crystal  symmetry  functional  remark  result
trigonal Y₂Mg₄C₃Se  P3̄m1, #164  DFT-r2SCAN  -  mean atomic volume 17.2 Å^3/atom
NaBa3Sr6Gd3PtTe12  P1  DFT-r2SCAN  the magnetic order is undecided  magnetization M 0.88 μ_B/atom
SrTaCu2As3  P1  DFT-r2SCAN  -  magnetization M 0.00 μ_B/atom
monoclinic Ga₂ZrO₅  P2₁/c, #14  DFT-r2SCAN  -  mean atomic volume 10.5 Å^3/atom
monoclinic Ag₂ZnCoS₃  Pm, #6  r²SCAN+rVV10  -  mean atomic volume 17.5 Å^3/atom
tetragonal VTlH  I4/mmm, #139  DFT-r2SCAN  -  formation energy per atom 0.12 eV per atom
monoclinic GeSi₂Te₅  P2₁/c, #14  r²SCAN+rVV10  -  density ρ 4.87 g cm⁻³; energy relative to competing phases 15 meV atom⁻¹; atomization energy per atom 3.34 eV per atom
monoclinic W₂₆S₅₃  Pm, #6  r²SCAN+D4  -  density ρ 7.31 g cm⁻³; energy relative to competing phases 25 meV atom⁻¹
BiPdIr2O6  Cmmm  DFT-r2SCAN  -  bulk elastic modulus 222 GPa
orthorhombic AuTaSe  Pnma, #62  r²SCAN+rVV10  -  density ρ 11.83 g cm⁻³; energy relative to competing phases 274 meV atom⁻¹; atomization energy per atom 5.20 eV per atom; electronic DOS g(EF) 0.05 per eV per atom
hexagonal CoNbN₂  P6₃mc, #186  DFT-r2SCAN  -  maximum local magnetic moment 2.15 μ_B; saturation magnetic polarisation Js 0.00 T; absolute value of the spin polarization at EF 0.00 %; energy of the lowest non-ferromagnetic order relative to the ferromagnetic state -101 meV per magnetic atom
AlSnAsO4  P1  r²SCAN+rVV10  -  theoretical bandgap energy 1.29 eV
CuFeGaRhO5  P3m1  r²SCAN+U+rVV10  -  theoretical bandgap energy 0.52 eV
monoclinic CoInTeO₅  P2₁/c, #14  r²SCAN+U+rVV10  -  mean atomic volume 12.0 Å^3/atom
monoclinic Ni₂Pd₇Te  C2/m, #12  DFT-r2SCAN  -  mean atomic volume 14.9 Å^3/atom
orthorhombic SrMo₂O₆  Pbcn, #60  DFT-r2SCAN  -  formation energy per atom -2.43 eV per atom